We ran kinetic Monte Carlo on the mean of r2SCAN and BEEF-vdW on O/Rh(111) after exposure to 100 L of O2 at 300 K and found that its oxygen coverage θ_O is 0.46 ML.

We ran kinetic Monte Carlo on the mean of r2SCAN and BEEF-vdW on O/Mo(110) after exposure to 3 L of O2 at 350 K and found that its oxygen coverage θ_O is 0.30 ML.